Within HSE06, a thin (10-11)-oriented layer of Co5 Te6 (around 11 Å in thickness) is found to have a calculated VBM–CBM gap of 0.00 eV.
A thin (110)-oriented layer of Mo3 W2 (about 9 Å thick, with cobalt in place of the outermost molybdenum) was studied in HSE06, where its calculated VBM–CBM gap equals 0.00 eV.